{"formula": "Lu-doped m-HfO2 (P21/c), 18.8 cat% Lu, with 4.69% compensating O vacancies", "case": "no applied stress, one SQS realization with cell contents Hf26Lu6O61", "xc": "r²SCAN+rVV10", "mean Bader charge of Lu [e]": 2.21, "mean Bader charge of Hf [e]": 2.71, "mean Bader charge of O [e]": -1.37}
{"formula": "antipolar orthorhombic (Pbca) ZrO2 with Lu on 12.5% of the cation sites and Ta on 12.5% of the cation sites", "case": "stress-free, one quasi-random Zr24Lu4Ta4O64 cell", "xc": "r²SCAN+rVV10", "mean Bader charge of Lu [e]": 2.22, "mean Bader charge of Zr [e]": 2.69, "mean Bader charge of Ta [e]": 3.04, "mean Bader charge of O [e]": -1.34}